Q: What does r2SCAN give for a (0001)-oriented surface of HoCd2 (P6/mmm, #191) (terminated by Ho over 2 Cd)?
A: The work function φ is 2.78 eV.

Task: estimate the r2SCAN result for the (01-1) surface of V9O17 (P-1) (ending in O over VO (out of VO2) and O).
Answer: work function φ 4.80 eV